Titanium-site osmium (Os_Ti) in tetragonal strontium titanate (charge +1, spin 3/2, about C1 symmetry, nucleus: Ti with 6 O at 1.87 to 2.04 Å, 3.93 Å from the atom with the most spin, mean of 3 alike) was studied in PBEsol on HSE06 geometries (remark: hardly checked against measurements for such a metal; some of the distortion may be the host's own), where its ⁴⁷Ti Fermi contact term a_iso equals 0.78 MHz and its A_dip(⁴⁷Ti) (A∥ = A_iso + 2A_dip) equals -0.10 MHz.

Hafnium-site titanium (Ti_Hf) in o-hafnium oxide (Pca21) (charge -1, spin 1/2, about C1 symmetry, nucleus: Ti with 7 O at 2.03 to 2.39 Å, part of the defect and with the most spin) was studied in PBEsol on HSE06 geometries (remark: transition-metal guests' couplings missed their lab check; much of the isotropic part may be the PAW potential's error; the electron may be partly the host's own; the orbital term is left out, and may be large), where its ⁴⁷Ti Fermi contact term a_iso equals 34.3 MHz.

Within r²SCAN on HSE06 geometries, the hydrogen–titanium complex (H_i–Ti_Al) in wurtzite aluminum nitride (P63mc) (charge -1, spin 1/2, about Cs symmetry, nucleus: Ti with 1 H at 1.73 Å and 4 N at 1.99 to 2.13 Å, part of the defect and with the most spin) (remark: transition-metal guests' couplings missed their lab check; much of the isotropic part may be the PAW potential's error; the orbital term is left out, and may be large; in a test radical the isotropic part was over 25% off the all-electron value) is found to have a ⁴⁷Ti Fermi contact term a_iso of 19.9 MHz.

Cr on Ti's site in anatase TiO2 (I41/amd) (charge +1, spin 1/2, about Cs symmetry, nucleus: Ti with 6 O at 1.87 to 2.02 Å, 3.0 Å from the atom with the most spin, mean of 2 alike) was studied in PBEsol on HSE06 geometries (remark: hardly checked against measurements for such a metal), where its ⁴⁷Ti Fermi contact term a_iso equals -7.81 MHz and its A_dip(⁴⁷Ti) (A∥ = A_iso + 2A_dip) equals -0.70 MHz.